Simulation summary

According to r2SCAN meta-GGA, Pt3Sb (space group Cmmm) has an electron occupation of the 5d subshell per platinum atom of 9.0, a centroid of the occupied Pt 5d PDOS (EF = 0) of -3.55 eV, an electron occupation of the 5s subshell per antimony atom of 1.7, a centroid of the occupied Sb 5s PDOS (EF = 0) of -10.33 eV, an electron occupation of the 5p subshell per antimony atom of 3.0 and a centroid of the occupied Sb 5p PDOS (EF = 0) of -5.80 eV.